Simulation summary

When tetragonal Tb12Fe2Cd3 [I4/mmm] is calculated with PBE, the atomic volume is 27.4 A^3/atom.
When cubic Ru2NiAl [Fm-3m] (-0.5% equibiaxial strain in (001)) is calculated with PET-OMat-S (machine-learned potential), the atomic volume is 13.0 A^3/atom.